Hf2Zr2VN5 (space group R-3m) by PET-OMat-S (machine-learned potential) (remark: without LO-TO splitting) => highest-frequency Γ mode without LO–TO splitting 552 cm-1
Ba4ZrSn3O12 (space group Im-3m) by rigid-ion Morse (force field) (remark: without LO-TO splitting) => highest-frequency Γ mode without LO–TO splitting 817 cm-1